Computed values

Calculations on Li$_{4}$Mo$_{5}$O$_{10}$ (P-1) with r2SCAN yield a calculated density of 5.95 g/cc, an energy relative to the most stable decomposition products of 49 meV atom⁻¹ and a cohesion energy of 5.37 eV/atom.
With r2SCAN, we obtain for NaPb$_{2}$IO$_{6}$ (Fm-3m) an E$_{form}$ of -1.04 eV/atom.
With r2SCAN, we obtain for ErPaO4 (P4/mmm) a cell volume per atom of 12.6 Å3/atom.
Calculations on ScMn$_{2}$ (Cmcm) with r2SCAN yield a bulk modulus of 66 GPa.
Calculations on Tm2In (I4/mcm) with r2SCAN yield a calculated density of 8.77 g/cc, an energy relative to the most stable decomposition products of 110 meV atom⁻¹ and a density of states at the Fermi level of 0.89 per eV per atom.
With r²SCAN+U, we obtain for Cs$_{2}$Ni$_{2}$As$_{2}$O$_{3}$(AsO$_{4}$)$_{2}$ (P1) a calculated density of 4.21 g/cc and an energy relative to the most stable decomposition products of 18 meV atom⁻¹.
With r2SCAN, we obtain for SrNiIrSb$_{2}$ (P4/nmm) a bulk modulus of 99 GPa.
With PBE, we obtain for SiPN$_{3}$ (Cc) a bulk modulus of 138 GPa.